SnS (stannous sulfide), 2D sheet, on the lattice of SnSe by r2SCAN => electron affinity 3.19 eV
TaNb4N5 (Amm2), +1.5% biaxial strain in the (001) plane by PET-OMat-S (machine-learned potential) => cell volume per atom 11.3 Å³/atom
hexagonal ordered Na₀.₅Li₀.₅S (P6₃/mmc), +1.6% uniaxial strain along [1-100] by PBE0@PBE => calculated energy gap 2.70 eV
cubic TiPtSi (F4̄3m), +0.5% uniaxial strain along [001] by RPBE => energy relative to the unstrained structure 0.165 meV/atom, uniaxial stress (tension positive) 0.606 GPa
monoclinic Hf₂VPtSi₄ (Pm), -1% uniaxial strain along [100] by SCAN => electronic density of states near the Fermi level (within about 0.2 eV) 0.567 states/eV per atom
monoclinic TiSe₂O₆ (P2₁/c), -3% biaxial strain in the (100) plane by PBE => calculated direct gap E_g,dir 2.576 eV
orthorhombic PtNiSi₂ (Pmn2₁) by PET-MAD-S 1.6 (machine-learned potential) => cell volume per atom 13.6 Å³/atom
tetragonal AsSi₂TaO₈ (I4̄m2) by HSE06@PBE => calculated energy gap 3.65 eV